We ran PBEsol on HSE06 geometries on the chlorine-yttrium pair (Cl(O)–Y(Zr)) in monoclinic zirconium dioxide (P21/c, no. 14) (charge -1, spin 1/2, on the O site with 3 Zr at a mean 2.09 Å, about C1 symmetry, nucleus: Zr with 7 O at 2.06 to 2.29 Å, 3.11 Å from the atom with the most spin) (remark: hardly checked against measurements for such a metal; much of the isotropic part may be the PAW potential's error; the isotropic part is numerically unsure by about 3 MHz; the orbital term is left out, and may be large; the isotropic part lacks core polarization) and found that its ⁹¹Zr isotropic hyperfine coupling constant is 23.4 MHz.